DFT results

Crystal, Symmetry, Method, Result, measured
Lu₂(CN₂)₃, R3̄c, DFT (r2SCAN), crystallographic density Dx 4.63 g/cc; energy above the lowest-energy combination of other phases -161 meV per atom; atomisation energy per atom 6.37 eV per atom, -
Y3BN3F3, P63/m, DFT (r2SCAN), crystallographic density Dx 5.04 g/cc; energy above the lowest-energy combination of other phases -8 meV per atom; atomisation energy per atom 6.42 eV per atom, -
Mg₂IrH₆, Fm3̄m, DFT (r2SCAN), crystallographic density Dx 5.63 g/cc; energy above the lowest-energy combination of other phases 113 meV per atom; atomisation energy per atom 3.02 eV per atom; DOS at EF 0.27 per eV per atom, -
CsGeIBr₂, Amm2, r²SCAN+rVV10, crystallographic density Dx 4.38 g/cc; energy above the lowest-energy combination of other phases 5 meV per atom; atomisation energy per atom 2.98 eV per atom, -
ErVO₄, I4₁/a, DFT (r2SCAN), crystallographic density Dx 6.80 g/cc; energy above the lowest-energy combination of other phases 23 meV per atom, -
Na₃AuS₂, R3̄c, r²SCAN+rVV10, crystallographic density Dx 4.02 g/cc; energy above the lowest-energy combination of other phases -19 meV per atom; atomisation energy per atom 3.26 eV per atom, -
Li6Tl2P, P-3m1, DFT (r2SCAN), crystallographic density Dx 5.24 g/cc; energy above the lowest-energy combination of other phases 95 meV per atom; atomisation energy per atom 2.30 eV per atom; DOS at EF 0.17 per eV per atom, -
Li₅Pt₂, P4/mbm, r²SCAN+rVV10, crystallographic density Dx 6.77 g/cc; energy above the lowest-energy combination of other phases 14 meV per atom; atomisation energy per atom 3.34 eV per atom; DOS at EF 0.26 per eV per atom, -
AuSb₇Te, P3m1, DFT (r2SCAN), crystallographic density Dx 7.46 g/cc; atomisation energy per atom 2.60 eV per atom; DOS at EF 0.356 per eV per atom, -
La6MgGe, Fm-3m, DFT-PBEsol, crystallographic density Dx 6.54 g/cc; DOS at EF 1.24 per eV per atom, -
MgHg₂ZnS₄, Pmn2₁, DFT (r2SCAN), crystallographic density Dx 5.49 g/cc; energy above the lowest-energy combination of other phases 33 meV per atom; atomisation energy per atom 2.74 eV per atom, -
Th2Cu, I4/mcm, r²SCAN+rVV10, crystallographic density Dx 11.67 g/cc; energy above the lowest-energy combination of other phases 10 meV per atom; atomisation energy per atom 5.69 eV per atom; DOS at EF 1.07 per eV per atom, -
TiTa₂S₆, P3̄1m, vdW-DF-cx, crystallographic density Dx 5.95 g/cc; energy above the lowest-energy combination of other phases 6 meV per atom; DOS at EF 0.41 per eV per atom, -
Y₂₀Al₁₉B₁₈, P3̄m1, DFT (r2SCAN), crystallographic density Dx 4.29 g/cc; energy above the lowest-energy combination of other phases 38 meV per atom; atomisation energy per atom 5.16 eV per atom; DOS at EF 0.40 per eV per atom, -
Ga2S3, Imm2, DFT-PBEsol, crystallographic density Dx 3.66 g/cc, Ga2S3 (β): density = 3.63 g/cm³ (300 K)
NaCoF₃, Cmcm, DFT-PBEsol, crystallographic density Dx 4.09 g/cc, -
Ba₃Al₂Sn₂, Immm, DFT (r2SCAN), crystallographic density Dx 4.62 g/cc; energy above the lowest-energy combination of other phases -12 meV per atom; atomisation energy per atom 3.47 eV per atom; DOS at EF 0.35 per eV per atom, -
BaIr2C, P4/mmm, DFT (r2SCAN), crystallographic density Dx 10.63 g/cc; atomisation energy per atom 6.11 eV per atom; DOS at EF 0.42 per eV per atom, -
Hg₂AuSbF₆, P312, r²SCAN+rVV10, crystallographic density Dx 8.96 g/cc; atomisation energy per atom 3.13 eV per atom; DOS at EF 0.07 per eV per atom, -
NdReOsB₂, F222, DFT (r2SCAN), crystallographic density Dx 11.80 g/cc; energy above the lowest-energy combination of other phases 94 meV per atom; DOS at EF 0.47 per eV per atom, -
Ti3SiN2, P-3m1, DFT (r2SCAN), crystallographic density Dx 4.81 g/cc; energy above the lowest-energy combination of other phases 127 meV per atom; atomisation energy per atom 6.15 eV per atom; DOS at EF 0.58 per eV per atom, -
Ag₇CuI₅Br₃, R3m, r²SCAN+rVV10, crystallographic density Dx 5.55 g/cc; energy above the lowest-energy combination of other phases 44 meV per atom; atomisation energy per atom 2.65 eV per atom, -
Li₄H₃(OH), R3m, r²SCAN+rVV10, crystallographic density Dx 1.13 g/cc; energy above the lowest-energy combination of other phases 60 meV per atom; atomisation energy per atom 2.90 eV per atom, -
BeO, I4/m, DFT (r2SCAN), crystallographic density Dx 2.61 g/cc; atomisation energy per atom 6.19 eV per atom, "BeO (P63mc): density = 3000 kg/m³ (300 K), cohesive energy = 1172 kJ/mol (heats of formation)"